Relaxed structures from a DFT study of an As vacancy near the interface of Al2O3 on As-terminated GaAs(001)

They can include metastable forms and reference structures, such as a clean host or a free molecule. Learned potentials proposed many of the starting structures, and made any amorphous part.

A periodic cell (Al56As55Ga48H4O78, net moment 1 μB), relaxed in r2SCAN:
241
Lattice="11.3358 0 0 0 11.3358 0 -0.0883 -0.3394 31.3893" pbc="T T T"
As 9.56 3.455 0.203
As 3.613 3.561 0.288
As 1.128 6.575 0.304
As 0.843 0.421 0.402
As 7.493 7.319 0.358
H 0.059 5.519 0.527
As 10.287 10.047 0.575
As 4.823 10.171 0.748
As 6.533 0.609 0.937
Ga 8.523 5.321 1.488
Ga 11.15 2.526 1.731
Ga 2.689 5.3 1.73
Ga 5.349 2.703 1.777
Ga 0.007 8.092 1.843
Ga 5.848 8.201 1.917
Ga 2.726 11.036 1.914
Ga 8.539 10.962 2.106
As 7.029 3.987 3.061
As 4.189 6.768 3.11
As 1.302 3.886 3.208
As 9.815 6.711 3.168
As 4.097 1.187 3.308
As 1.403 9.509 3.286
As 9.896 1.163 3.361
As 7.107 9.563 3.483
Ga 5.614 5.357 4.546
Ga 8.373 2.594 4.637
Ga 11.238 5.321 4.614
Ga 2.692 2.56 4.721
Ga 2.799 8.092 4.682
Ga 11.305 10.976 4.688
Ga 5.573 11.066 4.701
Ga 8.506 8.067 4.757
As 4.192 3.98 6.035
As 1.342 1.077 6.11
As 7.013 1.143 6.087
As 9.816 3.961 6.085
As 1.31 6.717 6.091
As 7 6.7 6.091
As 4.18 9.58 6.065
As 9.894 9.557 6.106
Ga 11.236 2.504 7.476
Ga 5.591 2.579 7.485
Ga 2.773 5.34 7.491
Ga 5.61 8.178 7.476
Ga 2.769 10.989 7.499
Ga 8.45 11.001 7.472
Ga 8.422 5.337 7.554
Ga 11.223 8.129 7.57
As 4.189 1.124 8.86
As 9.853 1.079 8.903
As 1.33 3.923 8.885
As 4.201 6.765 8.893
As 1.36 9.55 8.899
As 7.025 9.588 8.892
As 6.996 3.958 8.968
As 9.702 6.801 9.051
Ga 5.616 11.048 10.25
Ga 2.773 2.509 10.29
Ga 8.407 2.476 10.306
Ga 11.262 5.373 10.288
Ga 2.804 8.176 10.308
Ga 11.268 10.949 10.29
Ga 5.654 5.476 10.419
Ga 8.147 8.168 10.608
As 1.414 0.996 11.654
As 7.093 1.024 11.743
As 4.235 3.929 11.676
As 9.863 3.909 11.682
As 1.412 6.694 11.707
As 4.317 9.547 11.656
As 9.854 9.55 11.736
Ga 6.118 8.027 12.55
Ga -0.03 2.416 13.015
Ga 5.696 2.534 13.043
Ga 11.29 8.084 13.064
Ga 2.901 10.96 13.098
Ga 2.87 5.312 13.15
Ga 8.532 10.962 13.234
Ga 8.718 5.054 13.491
As 4.529 6.826 14.259
As 4.302 1.156 14.447
As 1.41 3.759 14.415
As 1.436 9.47 14.405
As 10.01 1.065 14.543
As 7.053 9.435 14.484
As 7.041 3.805 14.692
As 9.974 6.742 14.689
Ga 3.011 8.152 15.71
Ga 5.709 11.052 15.818
Ga -0.023 5.014 15.925
Ga 5.53 5.339 15.938
Ga 0.18 10.933 15.882
Ga 2.854 2.469 15.952
Ga 8.604 2.362 16.106
Ga 8.525 8.234 16.087
As 2.052 6.092 16.873
As 9.625 10.122 17.108
As 3.761 10.151 17.103
As 1.923 0.576 17.36
As 3.775 4.348 17.36
As 7.072 0.947 17.499
As 10.165 3.582 17.505
As 7.07 6.68 17.472
H 5.962 2.025 17.647
H 1.676 6.497 18.277
Al 8.711 5.198 18.559
Al 10.061 9.828 19.381
Al 4.27 10.242 19.459
O 9.755 6.098 19.652
Al 6.41 7.376 19.693
O 10.92 8.313 19.93
O 5.09 8.715 19.99
O 5.328 0.275 20.066
O 8.2 4.325 20.123
O 8.437 10.121 20.098
O 2.604 10.284 20.138
O 2.747 1.973 20.236
O 2.257 7.47 20.197
Al 7.287 0.106 20.266
Al 1.509 0.546 20.387
O 5.495 3.238 20.408
O 5.147 6.242 20.436
Al 1.214 9.056 20.357
O 0.093 10.634 20.374
O 8.261 1.589 20.548
Al 4.462 1.78 20.556
O 0.28 1.939 20.599
O 0.377 4.618 20.586
Al 3.962 7.541 20.683
Al 7.261 3.061 20.803
O 2.864 4.664 20.772
Al 1.572 5.894 20.756
O 7.758 7.731 20.762
Al 1.553 3.251 20.904
Al 9.904 4.741 20.886
Al 9.607 7.407 20.876
Al 4.61 4.686 21.125
Al 9.997 1.641 21.269
Al 7.886 9.213 21.846
O 9.71 3.256 22.045
O 9.744 6.043 22.128
O 9.62 8.869 22.121
O 1.088 9.035 22.134
O 7.213 10.896 22.095
O 1.824 0.587 22.252
O 4.424 1.695 22.329
O 3.783 7.704 22.418
Al 10.947 10.084 22.354
O 10.148 0.358 22.455
O 1.361 6.354 22.47
O 7.025 2.924 22.584
O 4.848 4.526 22.85
O 1.509 3.429 22.853
O 4.187 10.227 22.932
Al 3.451 0.374 23.013
Al 2.09 7.9 22.996
O 6.702 8.495 23.156
Al 4.961 8.783 23.256
Al 5.461 2.617 23.436
Al 8.59 3.061 23.409
Al 1.387 1.776 23.516
Al 7.51 0.209 23.729
Al 1.339 5.048 23.66
Al 9.546 5.945 23.848
O 8.651 1.527 24.188
O 11.197 10.274 24.16
O 6.016 0.932 24.349
O 8.529 4.514 24.365
Al 10.052 0.369 24.477
O 2.767 1.125 24.48
O -0.008 1.72 24.516
O 8.768 7.383 24.452
O 8.651 10.395 24.541
Al 4.616 5.056 24.597
O 11.127 5.407 24.568
O 2.758 5.589 24.59
O 2.072 8.468 24.652
Al 6.757 7.65 24.82
O 4.937 8.213 24.928
O 4.983 3.321 24.952
O 6.316 5.918 25.029
Al 9.127 8.88 25.341
Al 0.784 9.497 25.384
Al 3.493 8.983 25.795
Al 7.545 4.89 25.85
O 4.254 10.579 25.929
Al 5.607 0.36 25.985
Al 2.855 0.533 26.173
Al -0.014 1.969 26.273
O 7.586 8.498 26.271
O 10.734 8.748 26.291
Al 10.84 5.082 26.357
Al 2.716 6.013 26.389
O 1.913 10.333 26.376
O 10.316 0.509 26.476
O 4.153 5.039 26.48
O 9.046 5.621 26.64
Al 4.752 3.388 26.734
O 10.626 3.446 26.714
O 4.447 1.505 26.823
O 1.675 1.831 26.822
O 6.981 0.051 26.919
O 6.585 3.841 26.973
O 1.096 5.612 26.97
O 3.153 7.672 26.961
Al 7.726 8.383 28.003
Al 11.119 8.714 28.109
Al 10.307 0.364 28.255
O 3.816 3.164 28.412
Al 8.867 5.615 28.42
O 7.455 6.717 28.524
Al 6.925 0.135 28.636
Al 1.614 2.331 28.566
O 9.415 8.622 28.626
Al 4.425 1.405 28.738
O 1.023 7.621 28.681
O 0.185 10.383 28.661
O 11.119 1.84 28.775
Al 6.818 3.562 28.751
Al 2.946 7.706 28.759
O 8.495 3.984 28.927
O 10.54 5.452 28.865
Al 1.024 5.729 28.906
O 5.118 -0.241 28.988
O 6.234 1.918 28.985
O 8.787 0.034 29.099
O 2.628 0.913 29.08
O 2.894 5.891 29.051
O 1.071 3.885 29.207
O 7.108 9.534 29.221
O 4.835 7.789 29.294
Al 10.529 3.568 29.377
O 5.67 4.861 29.408
O 2.924 9.431 29.377
Al 3.904 4.49 29.627
Al 1.737 10.755 29.577
Al 4.74 9.548 29.743
Al 6.11 6.569 29.756
Al 8.799 9.757 29.95
H 6.83 0.422 30.869

A periodic cell (Al56As55Ga48H4O78, charge +3), relaxed in r2SCAN:
241
Lattice="11.3358 0 0 0 11.3358 0 -0.0883 -0.3394 31.3893" pbc="T T T"
As 9.623 3.47 0.046
As 3.616 3.522 0.281
As 1.11 6.533 0.269
As 7.536 7.307 0.314
As 0.865 0.404 0.37
H 0.043 5.482 0.528
As 10.318 10.03 0.556
As 4.851 10.159 0.73
As 6.557 0.594 0.914
Ga 8.574 5.286 1.364
Ga 11.169 2.516 1.593
Ga 5.373 2.678 1.732
Ga 2.694 5.28 1.674
Ga 0.033 8.082 1.791
Ga 5.894 8.188 1.856
Ga 2.753 11.027 1.862
Ga 8.57 10.957 2.061
As 7.069 3.979 2.979
As 4.227 6.753 3.027
As 1.31 3.856 3.141
As 9.835 6.689 3.101
As 1.437 9.498 3.236
As 4.116 1.173 3.271
As 9.937 1.175 3.279
As 7.138 9.552 3.434
Ga 5.635 5.329 4.438
Ga 8.413 2.594 4.527
Ga 11.258 5.301 4.513
Ga 2.701 2.549 4.649
Ga 2.869 8.087 4.575
Ga 0.005 10.99 4.594
Ga 5.594 11.046 4.618
Ga 8.555 8.064 4.668
As 7.047 1.137 5.979
As 9.852 3.936 6.008
As 4.218 3.964 5.966
As 1.385 6.698 5.957
As 7.021 6.695 5.984
As 4.206 9.578 6.013
As 9.936 9.568 6.025
As 1.367 1.068 6.063
Ga 5.602 2.518 7.361
Ga 11.261 2.494 7.407
Ga 2.775 5.317 7.388
Ga 8.434 5.334 7.389
Ga 0.042 8.16 7.375
Ga 5.655 8.158 7.351
Ga 2.801 10.99 7.437
Ga 8.493 11.043 7.351
As 4.231 1.101 8.825
As 1.365 3.902 8.832
As 7.072 3.889 8.832
As 9.914 6.722 8.795
As 4.185 6.814 8.808
As 7.025 9.626 8.787
As 9.869 1.085 8.855
As 1.394 9.558 8.856
Ga 5.333 5.071 9.947
Ga 8.764 8.468 9.947
Ga 2.777 2.474 10.232
Ga 11.296 10.975 10.232
Ga 5.676 11.077 10.247
Ga 8.448 2.469 10.286
Ga -0.016 5.336 10.253
Ga 2.77 8.158 10.295
As 1.369 1.047 11.637
As 4.208 9.66 11.612
As 7.087 1.075 11.73
As 4.197 3.922 11.699
As 9.841 3.959 11.658
As 1.381 6.714 11.692
As 9.874 9.576 11.75
Ga 11.259 2.456 12.998
Ga 5.693 2.554 13.069
Ga 2.773 5.324 13.136
Ga 11.288 8.084 13.098
Ga 2.797 11.046 13.122
Ga 8.49 11.024 13.199
Ga 5.396 8.567 13.362
Ga 8.742 5.051 13.54
As 4.248 1.208 14.442
As 1.363 3.779 14.414
As 1.387 9.502 14.44
As 9.975 1.091 14.522
As 4.309 6.777 14.477
As 7 3.873 14.687
As 9.946 6.78 14.711
As 7.099 9.59 14.66
Ga 5.656 -0.131 15.904
Ga 11.274 5.034 15.939
Ga 2.851 8.211 15.915
Ga 0.129 10.974 15.91
Ga 2.801 2.502 15.97
Ga 8.564 2.408 16.08
Ga 5.53 5.348 16.078
Ga 8.549 8.226 16.226
As 1.956 6.095 16.978
As 3.731 10.224 17.154
As 9.584 10.179 17.162
As 1.873 0.626 17.368
As 3.711 4.354 17.415
As 7.025 1.099 17.508
As 10.151 3.576 17.483
As 7.073 6.68 17.538
H 5.948 2.213 17.599
H 1.503 6.396 18.381
Al 8.72 5.173 18.617
Al 10.019 9.839 19.458
Al 4.249 10.244 19.54
O 9.752 6.081 19.701
Al 6.385 7.377 19.769
O 10.883 8.316 19.943
O 5.054 8.7 20.016
O 5.342 0.268 20.107
O 8.201 4.293 20.142
O 8.375 10.113 20.118
O 2.22 7.453 20.231
O 2.565 10.288 20.158
O 2.73 1.945 20.268
Al 7.257 0.085 20.431
O 5.479 3.227 20.425
Al 1.177 9.044 20.401
O 0.064 10.635 20.413
Al 1.478 0.54 20.476
O 5.122 6.232 20.455
O 8.241 1.566 20.577
Al 4.446 1.773 20.602
O 0.26 1.934 20.622
O 0.36 4.599 20.625
Al 3.925 7.522 20.721
Al 7.245 3.045 20.835
O 2.849 4.651 20.809
Al 1.55 5.875 20.825
O 7.752 7.714 20.806
Al 9.603 7.394 20.93
Al 1.539 3.236 20.961
Al 9.898 4.729 20.955
Al 4.597 4.673 21.16
Al 9.985 1.632 21.311
Al 7.87 9.175 21.927
O 9.688 3.242 22.08
O 9.741 6.033 22.184
O 9.614 8.876 22.15
O 1.061 9.023 22.174
O 7.218 10.869 22.184
O 1.784 0.586 22.31
O 4.401 1.68 22.363
Al 10.938 10.094 22.427
O 10.143 0.37 22.509
O 1.32 6.339 22.529
O 3.752 7.689 22.451
O 7.011 2.882 22.606
O 1.489 3.415 22.896
O 4.855 4.512 22.869
O 4.181 10.224 22.885
Al 2.063 7.884 23.047
Al 3.424 0.359 23.052
O 6.671 8.47 23.178
Al 4.931 8.78 23.282
Al 8.569 3.035 23.443
Al 5.451 2.585 23.469
Al 1.356 1.774 23.597
Al 1.312 5.028 23.727
Al 7.518 0.195 23.815
Al 9.534 5.913 23.915
O 11.224 10.318 24.214
O 8.643 1.521 24.258
O 6.007 0.918 24.381
O 8.489 4.489 24.379
O 2.75 1.101 24.518
O 8.751 7.373 24.465
Al 10.057 0.386 24.57
O -0.032 1.787 24.623
Al 4.603 5.039 24.608
O 2.763 5.59 24.599
O 8.671 10.38 24.587
O 11.098 5.34 24.658
O 2.065 8.477 24.691
Al 6.731 7.635 24.843
O 4.941 3.299 24.964
O 6.281 5.906 25.039
O 4.92 8.217 24.952
Al 9.115 8.852 25.374
Al 0.783 9.503 25.435
Al 3.488 8.978 25.834
Al 7.497 4.867 25.852
O 4.246 10.574 25.943
Al 5.604 0.346 26.015
Al 2.854 0.525 26.209
O 7.562 8.489 26.282
O 10.729 8.722 26.311
Al -0.015 1.972 26.405
Al 2.734 6.012 26.391
O 1.911 10.328 26.441
O 10.31 0.496 26.515
O 4.149 5.019 26.506
Al 10.82 5.104 26.49
O 8.989 5.604 26.616
Al 4.726 3.365 26.739
O 1.709 1.858 26.831
O 6.994 0.034 26.927
O 4.456 1.493 26.854
O 10.614 3.451 26.983
O 6.554 3.806 26.974
O 1.136 5.593 26.97
O 3.167 7.658 26.987
Al 7.699 8.375 28.008
Al 11.11 8.656 28.128
Al 10.328 0.298 28.285
O 3.753 3.129 28.439
Al 8.834 5.636 28.395
O 7.418 6.708 28.508
Al 6.943 0.12 28.643
Al 1.731 2.348 28.577
O 9.397 8.579 28.635
O 11.203 1.753 28.74
Al 6.818 3.546 28.743
O 10.549 5.498 28.675
O 1.04 7.599 28.701
O 0.183 10.317 28.684
Al 4.445 1.375 28.754
Al 2.957 7.686 28.778
O 8.49 3.997 28.886
Al 1.046 5.718 28.896
O 5.142 -0.261 28.989
O 6.238 1.906 29.004
Al 10.541 3.519 29.046
O 8.797 -0.001 29.122
O 2.662 0.872 29.082
O 2.907 5.878 29.093
O 1.062 3.88 29.158
O 7.098 9.513 29.243
O 4.842 7.765 29.307
O 5.665 4.83 29.418
O 2.947 9.409 29.388
Al 1.753 10.723 29.539
Al 3.903 4.472 29.633
Al 6.1 6.542 29.745
Al 4.768 9.525 29.728
Al 8.795 9.714 29.956
H 6.84 0.433 30.852

A periodic cell (Al56As55Ga48H4O78, charge +2, net moment 1 μB), relaxed in r2SCAN:
241
Lattice="11.3358 0 0 0 11.3358 0 -0.0883 -0.3394 31.3893" pbc="T T T"
As 9.597 3.463 0.059
As 3.6 3.528 0.291
As 1.09 6.531 0.281
As 7.495 7.298 0.346
As 0.841 0.404 0.393
H 0.024 5.476 0.528
As 10.293 10.03 0.579
As 4.823 10.157 0.751
As 6.531 0.592 0.933
Ga 8.543 5.275 1.403
Ga 11.129 2.52 1.638
Ga 2.67 5.278 1.704
Ga 5.348 2.679 1.763
Ga 0.004 8.07 1.818
Ga 5.85 8.182 1.898
Ga 2.723 11.019 1.897
Ga 8.539 10.951 2.095
As 7.039 3.972 3.019
As 9.806 6.681 3.129
As 4.179 6.753 3.08
As 1.28 3.861 3.169
As 4.091 1.169 3.294
As 9.9 1.169 3.319
As 1.4 9.49 3.266
As 7.108 9.543 3.464
Ga 5.615 5.34 4.487
Ga 8.373 2.583 4.593
Ga 11.231 5.303 4.564
Ga 11.301 10.971 4.644
Ga 2.674 2.546 4.678
Ga 2.8 8.078 4.651
Ga 8.52 8.05 4.715
Ga 5.565 11.041 4.661
As 7.021 1.107 6.039
As 4.187 3.967 5.988
As 6.999 6.688 6.043
As 4.176 9.568 6.045
As 1.336 1.064 6.082
As 9.816 3.947 6.051
As 1.292 6.71 6.053
As 9.899 9.545 6.077
Ga 5.57 2.519 7.391
Ga 11.233 2.493 7.435
Ga 2.743 5.321 7.419
Ga 5.648 8.187 7.417
Ga 8.455 10.981 7.439
Ga 8.443 5.361 7.486
Ga 11.226 8.125 7.543
Ga 2.76 10.978 7.465
As 4.184 1.113 8.831
As 4.163 6.808 8.82
As 9.855 1.068 8.87
As 1.323 3.919 8.851
As 7.057 3.874 8.854
As 1.367 9.539 8.888
As 7.032 9.575 8.882
As 9.697 6.793 9.035
Ga 5.357 5.104 9.982
Ga 2.74 2.484 10.241
Ga 5.616 11.044 10.212
Ga 8.43 2.44 10.302
Ga 11.259 5.362 10.258
Ga 2.799 8.187 10.329
Ga 11.256 10.938 10.253
Ga 8.129 8.136 10.592
As 1.392 0.998 11.635
As 7.088 1.017 11.725
As 4.203 3.903 11.689
As 9.863 3.903 11.668
As 1.395 6.701 11.69
As 9.829 9.542 11.712
As 4.329 9.572 11.653
Ga 6.128 8.122 12.64
Ga -0.011 2.437 13.013
Ga 5.731 2.54 13.035
Ga 11.283 8.114 13.042
Ga 2.865 5.368 13.138
Ga 2.917 11.004 13.057
Ga 8.546 10.977 13.209
Ga 8.716 5.079 13.449
As 4.54 6.862 14.253
As 1.463 9.501 14.349
As 4.284 1.207 14.423
As 1.411 3.806 14.401
As 9.984 1.094 14.541
As 7.053 9.531 14.527
As 7.039 3.858 14.664
As 9.968 6.758 14.65
Ga 3.024 8.207 15.7
Ga 0.273 11.051 15.785
Ga 5.679 11.143 15.829
Ga 2.852 2.526 15.94
Ga -0.021 5.061 15.92
Ga 5.524 5.372 15.942
Ga 8.447 8.167 16.038
Ga 8.602 2.441 16.082
As 2.053 6.157 16.857
As 10.04 9.71 17.057
As 3.767 10.198 17.113
As 1.938 0.629 17.349
As 3.759 4.404 17.358
As 7.116 0.985 17.45
As 10.176 3.622 17.491
As 7.057 6.686 17.508
H 6.078 2.091 17.662
H 1.701 6.592 18.255
Al 8.717 5.209 18.594
Al 10.07 9.861 19.44
Al 4.266 10.26 19.493
O 9.733 6.122 19.699
Al 6.389 7.407 19.739
O 10.906 8.336 19.963
O 5.061 8.722 20.01
O 8.445 10.184 19.979
O 5.356 0.288 20.076
O 8.199 4.321 20.134
O 2.229 7.475 20.234
O 2.595 10.311 20.157
O 2.738 1.974 20.263
Al 7.293 0.091 20.352
O 5.48 3.245 20.417
Al 1.207 9.073 20.399
O 0.097 10.661 20.377
Al 1.497 0.568 20.455
O 5.135 6.256 20.463
O 8.243 1.592 20.567
Al 4.457 1.783 20.586
O 0.266 1.957 20.612
O 0.355 4.631 20.619
Al 3.937 7.547 20.721
Al 7.247 3.067 20.822
O 2.847 4.677 20.806
Al 1.549 5.902 20.82
O 7.74 7.777 20.805
Al 9.888 4.761 20.94
Al 9.598 7.43 20.922
Al 1.537 3.263 20.951
Al 4.597 4.692 21.148
Al 9.988 1.658 21.294
Al 7.85 9.152 22
O 9.689 3.266 22.07
O 9.606 8.907 22.143
O 7.246 10.856 22.128
O 9.725 6.062 22.181
O 1.067 9.054 22.172
O 1.786 0.607 22.299
O 4.408 1.688 22.35
Al 10.938 10.114 22.425
O 10.156 0.39 22.488
O 1.311 6.36 22.527
O 3.747 7.706 22.454
O 7.01 2.901 22.596
O 1.48 3.435 22.891
O 4.846 4.518 22.864
O 4.177 10.239 22.914
Al 3.422 0.378 23.044
Al 2.055 7.902 23.045
O 6.651 8.48 23.22
Al 4.908 8.788 23.308
Al 8.568 3.054 23.431
Al 5.447 2.608 23.454
Al 1.35 1.791 23.59
Al 1.3 5.047 23.725
Al 7.516 0.208 23.77
Al 9.524 5.931 23.914
O 8.642 1.53 24.229
O 11.212 10.331 24.212
O 6.013 0.922 24.363
O 8.481 4.502 24.377
O 2.747 1.121 24.511
O 8.745 7.393 24.467
Al 10.05 0.401 24.568
O -0.035 1.795 24.623
Al 4.589 5.043 24.609
O 2.752 5.6 24.599
O 8.655 10.387 24.566
O 11.087 5.36 24.658
O 2.045 8.481 24.692
Al 6.701 7.644 24.881
O 4.942 3.305 24.961
O 6.271 5.912 25.047
O 4.895 8.219 24.974
Al 9.098 8.869 25.382
Al 0.767 9.512 25.435
Al 7.49 4.87 25.857
Al 3.46 9.001 25.85
O 4.245 10.588 25.936
Al 5.607 0.357 26.006
Al 2.854 0.54 26.203
O 7.551 8.5 26.298
O 10.713 8.742 26.316
Al -0.023 1.981 26.412
Al 2.723 6.021 26.399
O 1.917 10.331 26.424
O 10.299 0.501 26.507
O 4.137 5.023 26.5
Al 10.808 5.115 26.498
O 8.974 5.617 26.619
Al 4.719 3.371 26.742
O 4.453 1.502 26.85
O 1.704 1.864 26.83
O 6.987 0.044 26.933
O 10.597 3.46 26.969
O 6.545 3.811 26.976
O 1.125 5.601 26.973
O 3.149 7.67 26.993
Al 7.69 8.383 28.029
Al 11.099 8.667 28.139
Al 10.317 0.303 28.283
O 3.742 3.136 28.439
Al 8.819 5.643 28.402
O 7.405 6.717 28.522
Al 1.723 2.355 28.579
O 9.388 8.59 28.645
Al 6.929 0.125 28.652
O 11.192 1.762 28.721
O 10.537 5.505 28.672
O 1.026 7.606 28.705
O 0.178 10.328 28.68
Al 4.432 1.38 28.761
Al 6.805 3.552 28.752
Al 2.945 7.694 28.788
O 8.477 4.003 28.884
Al 1.033 5.725 28.915
O 5.126 -0.259 28.992
O 6.224 1.911 29.005
O 8.789 0.008 29.12
O 2.648 0.877 29.084
Al 10.525 3.524 29.071
O 2.897 5.882 29.091
O 1.047 3.885 29.158
O 4.828 7.776 29.311
O 7.092 9.528 29.253
O 5.65 4.837 29.413
O 2.927 9.417 29.395
Al 3.89 4.475 29.648
Al 1.736 10.734 29.57
Al 6.083 6.548 29.766
Al 4.745 9.535 29.751
Al 8.787 9.731 29.974
H 6.82 0.418 30.867

A periodic cell (Al56As55Ga48H4O78, net moment 1 μB), relaxed in r2SCAN:
241
Lattice="11.3358 0 0 0 11.3358 0 -0.0883 -0.3394 31.3893" pbc="T T T"
As 9.61 3.484 0.069
As 3.614 3.552 0.284
As 1.107 6.554 0.28
As 7.504 7.316 0.339
As 0.85 0.412 0.392
H 0.038 5.497 0.507
As 10.296 10.039 0.573
As 4.83 10.166 0.749
As 6.537 0.604 0.932
Ga 8.55 5.295 1.42
Ga 11.135 2.534 1.655
Ga 2.677 5.292 1.712
Ga 5.353 2.694 1.771
Ga 0.01 8.081 1.828
Ga 5.858 8.192 1.903
Ga 2.728 11.029 1.905
Ga 8.546 10.962 2.099
As 7.043 3.991 3.025
As 9.815 6.694 3.144
As 4.187 6.763 3.088
As 1.289 3.873 3.18
As 4.096 1.18 3.3
As 9.905 1.179 3.327
As 1.405 9.501 3.275
As 7.115 9.554 3.47
Ga 5.618 5.352 4.515
Ga 8.379 2.603 4.609
Ga 11.241 5.312 4.593
Ga 2.68 2.555 4.7
Ga 2.805 8.087 4.669
Ga 8.525 8.065 4.739
Ga 11.305 10.982 4.666
Ga 5.572 11.051 4.681
As 7.024 1.131 6.046
As 4.189 3.975 6.012
As 1.341 1.073 6.101
As 9.821 3.957 6.073
As 1.306 6.718 6.074
As 7.003 6.701 6.062
As 4.179 9.576 6.059
As 9.905 9.559 6.096
Ga 5.574 2.527 7.43
Ga 11.238 2.499 7.475
Ga 2.75 5.327 7.465
Ga 8.446 5.374 7.523
Ga 5.649 8.198 7.454
Ga 2.764 10.983 7.498
Ga 8.456 11.008 7.461
Ga 11.227 8.129 7.575
As 4.184 1.115 8.863
As 9.86 1.075 8.905
As 1.321 3.927 8.889
As 7.061 3.877 8.881
As 4.181 6.804 8.863
As 1.373 9.54 8.912
As 7.033 9.611 8.883
As 9.7 6.814 9.055
Ga 5.384 5.108 10.061
Ga 2.743 2.485 10.289
Ga 11.22 5.346 10.306
Ga 11.269 10.942 10.3
Ga 5.614 11.042 10.265
Ga 8.46 2.473 10.359
Ga 2.797 8.181 10.374
Ga 8.121 8.181 10.622
As 1.389 1.008 11.68
As 4.205 3.893 11.737
As 9.793 3.978 11.745
As 1.374 6.697 11.717
As 4.346 9.533 11.697
As 9.846 9.549 11.746
As 7.089 1.032 11.753
Ga 6.192 8.048 12.683
Ga 11.263 2.47 13.019
Ga 5.74 2.539 13.114
Ga 11.256 8.085 13.112
Ga 2.899 10.964 13.111
Ga 2.845 5.362 13.174
Ga 8.543 10.984 13.246
Ga 8.336 5.392 13.26
As 4.521 6.838 14.297
As 1.4 3.778 14.419
As 1.427 9.482 14.414
As 4.288 1.168 14.464
As 7.087 9.476 14.545
As 10.005 1.095 14.559
As 7.064 3.85 14.714
As 9.909 6.722 14.663
Ga 2.981 8.155 15.739
Ga 11.259 5.04 15.893
Ga 0.174 10.951 15.893
Ga 5.692 11.072 15.853
Ga 2.838 2.491 15.972
Ga 5.511 5.317 15.962
Ga 8.582 2.4 16.111
Ga 8.571 8.229 16.114
As 2.005 6.106 16.888
As 9.631 10.14 17.133
As 3.744 10.157 17.121
As 1.913 0.59 17.375
As 3.738 4.372 17.389
As 7.072 0.955 17.525
As 10.158 3.607 17.508
As 7.062 6.696 17.488
H 5.96 2.029 17.689
H 1.631 6.52 18.291
Al 8.707 5.218 18.578
Al 10.059 9.832 19.404
Al 4.257 10.246 19.477
O 9.745 6.112 19.686
Al 6.411 7.384 19.712
O 10.917 8.321 19.962
O 5.081 8.722 20.014
O 5.314 0.277 20.08
O 8.193 4.334 20.14
O 8.434 10.124 20.115
O 2.246 7.478 20.23
O 2.591 10.298 20.162
Al 7.283 0.115 20.253
O 2.735 1.981 20.257
Al 1.493 0.561 20.403
O 5.484 3.237 20.412
O 5.143 6.246 20.449
Al 1.207 9.065 20.389
O 0.079 10.646 20.409
O 8.263 1.595 20.547
Al 4.451 1.781 20.566
O 0.268 1.953 20.598
O 0.366 4.628 20.611
Al 3.957 7.542 20.701
Al 7.252 3.062 20.802
O 2.852 4.675 20.8
Al 1.558 5.903 20.79
O 7.756 7.739 20.791
Al 1.542 3.26 20.926
Al 9.894 4.753 20.91
Al 9.605 7.417 20.915
Al 4.603 4.688 21.126
Al 9.991 1.653 21.273
Al 7.885 9.234 21.853
O 9.702 3.263 22.057
O 7.212 10.915 22.102
O 9.748 6.048 22.167
O 9.619 8.896 22.151
O 1.082 9.051 22.167
O 1.784 0.61 22.276
O 4.407 1.691 22.34
O 3.778 7.707 22.438
Al 10.948 10.118 22.379
O 10.153 0.399 22.49
O 1.335 6.363 22.508
O 7.016 2.905 22.582
O 4.853 4.52 22.848
O 1.488 3.437 22.878
Al 3.414 0.384 23.02
Al 2.085 7.907 23.018
O 4.148 10.233 22.963
O 6.694 8.52 23.166
Al 4.952 8.8 23.264
Al 5.453 2.608 23.436
Al 8.576 3.058 23.407
Al 1.351 1.792 23.559
Al 7.515 0.219 23.736
Al 1.318 5.05 23.696
Al 9.542 5.93 23.889
O 8.641 1.543 24.221
O 11.216 10.33 24.185
O 6.018 0.932 24.36
O 8.502 4.504 24.365
Al 10.051 0.405 24.522
O 2.746 1.128 24.495
O 8.758 7.384 24.458
O -0.029 1.799 24.599
Al 4.608 5.053 24.584
O 11.106 5.363 24.641
O 2.765 5.598 24.585
O 8.661 10.41 24.555
O 2.068 8.476 24.675
Al 6.75 7.658 24.817
O 4.962 3.316 24.947
O 4.936 8.228 24.936
O 6.294 5.925 25.018
Al 9.121 8.885 25.337
Al 0.786 9.516 25.398
Al 7.508 4.883 25.835
Al 3.498 8.994 25.804
Al 5.616 0.362 25.994
O 4.254 10.589 25.951
Al 2.857 0.542 26.184
O 7.577 8.513 26.266
O 10.732 8.748 26.289
Al -0.015 1.987 26.376
Al 2.736 6.028 26.376
O 1.911 10.347 26.399
O 10.307 0.519 26.502
O 4.154 5.036 26.485
Al 10.827 5.115 26.469
O 8.997 5.618 26.611
Al 4.736 3.383 26.725
O 4.46 1.512 26.836
O 1.706 1.867 26.824
O 6.989 0.055 26.932
O 10.622 3.465 26.957
O 6.563 3.829 26.963
O 1.137 5.612 26.961
O 3.173 7.678 26.968
Al 7.713 8.401 27.994
Al 11.118 8.688 28.107
Al 10.328 0.323 28.273
O 3.768 3.152 28.426
Al 8.838 5.654 28.39
O 7.427 6.736 28.506
Al 6.94 0.134 28.648
Al 1.713 2.357 28.572
O 9.409 8.606 28.622
Al 4.442 1.396 28.745
O 11.198 1.777 28.744
Al 6.817 3.568 28.738
O 10.55 5.511 28.685
O 1.041 7.621 28.679
O 0.191 10.346 28.669
Al 2.96 7.709 28.762
O 8.49 4.015 28.879
Al 1.046 5.74 28.9
O 5.137 -0.241 28.998
O 6.238 1.927 28.993
O 8.802 0.021 29.114
O 2.657 0.893 29.078
Al 10.54 3.541 29.087
O 2.91 5.898 29.076
O 1.065 3.898 29.151
O 7.111 9.537 29.229
O 4.841 7.793 29.297
O 5.667 4.859 29.399
O 2.935 9.43 29.381
Al 3.906 4.49 29.635
Al 1.744 10.748 29.567
Al 4.748 9.549 29.748
Al 6.103 6.57 29.751
Al 8.802 9.736 29.958
H 6.834 0.425 30.866
